We ran r2SCAN with independent particles and r2SCAN's gap, at long wavelengths on hexagonal AsRbSn (P6_3mc) (gap: own, wavelength: 589, thickness: 500) and found that its static refractive index in the independent-particle approximation is 3.10 and its long-wavelength birefringence in the independent-particle approximation is 0.326.
Experiment gives AlLiO2 (phase not stated) a refractive index of 1.6038 (at 589 nm, least principal value). When layered alpha-AlLiO2 (gap: HSE06, wavelength: 589, thickness: 500) is calculated with r2SCAN with independent particles and HSE06's gap, at long wavelengths, the static refractive index in the independent-particle approximation is 1.67 and the long-wavelength birefringence in the independent-particle approximation is 0.020.
We ran r2SCAN with independent particles and HSE06's gap, at long wavelengths on Rb4ZrTe3Se (Pnma) (gap: HSE06, wavelength: 589, thickness: 500) and found that its static refractive index in the independent-particle approximation is 2.06 and its long-wavelength birefringence in the independent-particle approximation is 0.042.
When monoclinic S2SbTl (Pm) (gap: HSE06, wavelength: 589, thickness: 500) is calculated with r2SCAN with independent particles and HSE06's gap, at long wavelengths, the static refractive index in the independent-particle approximation is 3.35 and the long-wavelength birefringence in the independent-particle approximation is 0.588.
When cubic F6InLu (Fm-3m) (gap: HSE06, wavelength: 300, thickness: 500) is calculated with r2SCAN with independent particles and HSE06's gap, at long wavelengths, the static refractive index in the independent-particle approximation is 1.38 and the long-wavelength birefringence in the independent-particle approximation is 0.000.
When baddeleyite-type FOSc (gap: HSE06, wavelength: 589, thickness: 500) is calculated with r2SCAN with independent particles and HSE06's gap, at long wavelengths, the static refractive index in the independent-particle approximation is 1.81 and the long-wavelength birefringence in the independent-particle approximation is 0.105.
We ran r2SCAN with independent particles and HSE06's gap, at long wavelengths on triclinic Br5GaSn2 (P-1) (gap: HSE06, wavelength: 589, thickness: 500) and found that its static refractive index in the independent-particle approximation is 2.30 and its long-wavelength birefringence in the independent-particle approximation is 0.067.
When rhombohedral As2CsCu3K2 (R-3m) (gap: own, wavelength: 589, thickness: 500) is calculated with r2SCAN+rVV10 with independent particles and r2SCAN+rVV10's gap, at long wavelengths, the static refractive index in the independent-particle approximation is 2.85 and the long-wavelength birefringence in the independent-particle approximation is 0.181.
Measurements on AlKO2 (cubic, Fd-3m) find a refractive index of 1.603 (single crystal, at 589 nm). When tetragonal AlKO2 (P4_12_12) (gap: HSE06, wavelength: 589, thickness: 500) is calculated with r2SCAN+rVV10 with independent particles and HSE06's gap, at long wavelengths, the static refractive index in the independent-particle approximation is 1.59 and the long-wavelength birefringence in the independent-particle approximation is 0.002.
When tetragonal Br4PtTl2 (I4/mmm) (gap: HSE06, wavelength: 589, thickness: 500) is calculated with r2SCAN with independent particles and HSE06's gap, at long wavelengths, the static refractive index in the independent-particle approximation is 2.09 and the long-wavelength birefringence in the independent-particle approximation is 0.151.
When Tc5ZnGa3Si6 (C2) (gap: G0W0, wavelength: 589, thickness: 500) is calculated with r2SCAN with independent particles and G0W0's gap, at long wavelengths, the static refractive index in the independent-particle approximation is 4.61 and the long-wavelength birefringence in the independent-particle approximation is 0.394.
When monoclinic O5TeW (P2_1) (gap: HSE06, wavelength: 589, thickness: 500) is calculated with r2SCAN+rVV10 with independent particles and HSE06's gap, at long wavelengths, the static refractive index in the independent-particle approximation is 2.17 and the long-wavelength birefringence in the independent-particle approximation is 0.176.